DFT results

LiCu4Sn [F-43m] was studied in G0W0@r2SCAN, where its lifetime of electrons at 2 eV by G0W0 equals 19.2 fs, its inelastic mean free path of electrons at 2 eV by G0W0 equals 11.7 nm, its inelastic mean free path of electrons at 5 eV by G0W0 equals 3.1 nm, its lifetime of holes at 2 eV by G0W0 equals 8.6 fs and its inelastic mean free path of holes at 2 eV by G0W0 equals 1.0 nm.
Within HSE06, AlMg₂AgTe₄ [I-4] is found to have a magnetic moment of 0.00 μB per atom.
Within r2SCAN, RhRu₃Si₄ [Im-3m] is found to have a shear modulus of 103 GPa and a Young's modulus of 273 GPa.
Al₂LiPS₂ [Cmc2₁] was studied in r2SCAN, where its formation energy equals -1.22 eV per atom.
TiZn₂O₄ [Imma] was studied in r2SCANh, where its magnetic moment equals 0.00 μB per atom.
PdAu3Al4 [R3] was studied in r2SCAN, where its formation energy equals -0.47 eV per atom.
As measured, LaOBr (P4/nmm) has a density of 6.11 g/cm³ (PbFCl type, X-ray density from lattice constants, X-ray diffraction). LaOBr [P4/nmm] was studied in r2SCAN, where its density equals 5.94 g/cm³, its energy above competing phases equals -161 meV/atom and its cohesive energy equals 6.00 eV/atom.
Within r2SCAN+rVV10, PdTl₂As₄Se₆S₂ (01-1) [P-1] is found to have a surface energy of 0.31 J/m².